First-principles data

## CaAuInGa (C2/m), (100) surface, 10.4 Å film
DFT (r2SCAN) results
workfunction: 3.15 eV

## HfTiSn (P-62m)
PBEsol+DMFT results
largest long-lived d-shell local moment in the paramagnetic state: 0.162 μB
maximum short-time (τ = 0) d-shell moment: 1.669 μB
m*/m_band: 1.155

## Co3PdNi3 (R3), neutral Pd-on-Co antisite defect, 28-atom cell
DFT (r2SCAN) results
average nearest-neighbor outward relaxation at the defect site: 0.047 Å
max. displacement of host atoms: 0.079 Å

## La8Sb5Te (I-4), neutral vacancy on the La sublattice (site 1 of 2), 28-atom cell, from the pure elements
DFT (r2SCAN) results
formation enthalpy: 1.52 eV

## Na2Li2NpO5(0 1 0) surface (Cm), 9.0 Å film
DFT (r2SCAN) results
largest on-site spin moment: 1.270 μB

## Al2NP (Pmc21)
hybrid DFT (HSE06) results
length of lattice vector a: 3.468 Å
b: 6.037 Å
unit cell dimension c: 5.614 Å
density ρ: 2.795 g/cc
average nearest-neighbor distance: 2.023 Å
closest atom–atom distance: 1.907 Å

## SrPd4Bi2, (001) film, about 11 Å thick (on the ordered crystal's own axes), with Sn for the outermost Bi
hybrid DFT (HSE06) results
density of states N(E) averaged over approximately E_F ± 0.2 eV: 0.407 states/eV per atom

## Ti3TaRu2 (P4/mmm), neutral Ta-on-Ru antisite defect, 24-atom cell
hybrid DFT (HSE06) results
density of states N(E) averaged over approximately E_F ± 0.4 eV: 0.631 states/eV per atom

## Y2CI2 (R-3m), sheet, 2 layers
r2SCAN+D3(BJ) results
electron effective mass m*: 0.36 m₀

## La2AsSe (I41/amd), Sn at the As position, 1 in 8
DFT (r2SCAN) results
length of lattice vector a: 6.177 Å
unit cell dimension c: 12.38 Å
mean dopant–neighbour distance over the 6 closest atoms: 3.143 Å
volume change per atom: 1.425 %

## Zr3TiVN5(0 1 0) surface (Imm2), 8.9 Å film
PBEsol+DMFT results
remark: not the ground state
largest long-lived d-shell local moment in the paramagnetic state: 2.553 μB
maximum short-time (τ = 0) d-shell moment: 2.795 μB

## Ru3Rh2Co5 (P3m1)
DFT (PBEsol) results
remark: doubtful
density of states N(E) averaged over approximately E_F ± 0.4 eV: 1.144 states/eV per atom
spin polarization ratio near the Fermi energy: -6.84 %
largest on-site spin moment: 1.747 μB

## Ca2BiF(0 0 1) surface (P21/c), 10.3 Å film
BEEF-vdW results
remark: doubtful: it includes the strain energy of another functional's geometry
γ_surf: 0.35 J/m²

## RbPbAs (P63mc), neutral vacancy on the Rb sublattice, 24-atom cell, from the pure elements
vdW-DF3-opt1 results
formation enthalpy: 1.96 eV

## mitrofanovite Pt3Te4 (R-3m), (11-20) surface, 4.0 Å film
DFT (r2SCAN) results
workfunction: 4.76 eV

## Zr2Sn(1 0 0) surface (Pnma), 8.9 Å film
hybrid DFT (HSE06) results
workfunction: 3.62 eV